DFT results

Calculations on monoclinic ordered In₂S₁.₅Te₁.₅ in C2/m, #12 (+2% biaxial strain parallel to (100), zero out-of-plane strain) with r²SCAN+rVV10 yield an average distance from each atom to its closest neighbor of 2.685 angstrom, a shortest bond length from Te to its first coordination sphere of 2.822 angstrom and a largest Te–ligand distance in the first coordination shell of 3.133 angstrom.
With DFT-PBE, we obtain for trigonal TiNb₃C₂N₂ in P3m1, #156 an average DOS within approximately ±0.4 eV of the Fermi level of 0.530 states/eV per atom.
With PET-OMat-S (machine-learned potential), we obtain for monoclinic La₅N₄Sb in C2/m, #12 ((010) in-plane biaxial strain of -1%) a strain energy of 1.641 meV per atom and an average of the two in-plane principal stresses (tension taken as positive) of -1.089 GPa.
With DFT-PBEsol, we obtain for monoclinic MoTiV₂O₈ in Cm, #8 a net magnetic moment μ of 0.3 Bohr magnetons per atom.
With DFT-PBEsol, we obtain for trigonal Ta₂Nb₄C₃ in P3̄m1, #164 (remark: doubtful) an average DOS within approximately ±0.2 eV of the Fermi level of 0.340 states/eV per atom.
With DFT-PBE, we obtain for cubic BeY₃PS₄ in P4̄3m, #215 a total (electronic + ionic) dielectric constant of 12.
With DFT (LDA), we obtain for trigonal Y₃C₂Br in P3̄m1, #164 (remark: without LO-TO splitting) a maximum zone-center phonon frequency (no LO-TO splitting) of 548 1/cm.
With SevenNet-0 (machine-learned potential), we obtain for cubic WS₃ (tungsten trisulphide) in Pm3̄m, #221 ((001) in-plane biaxial strain of +3%) a V/N of 26 A^3/atom.